DFT results

Compound & Case & Functional & Remark & Quadrupole interaction constant C_Q of the ⁷¹Ga nucleus [MHz] \\
\hline
amorphous phase of InGaZnO$_{4}$ (3 K/ps quench) & Ga atom (bonded to 5 O at 1.83 to 2.06 Å), defect-free, quenched sample 4 & HSE06 on r2SCAN geometries & such values missed their lab check; a learned potential made the glass & 21.8 \\